Computed values

Within HISS, hawleyite (cadmium sulfide) (uniaxial strain ε = +2% along [001]) is found to have a calculated VBM–CBM gap of 2.53 eV. In experiments on unstrained CdS (sphalerite, F-43m), the band gap is 2.4 eV.